formula	space group	method	PBEsol thermal expansion coefficient of lattice parameter c at T = 300 K [×10⁻⁶ K⁻¹]
La$_2$CdAl$_3$	No. 166	PBEsol, quasi-harmonic to first order	17.4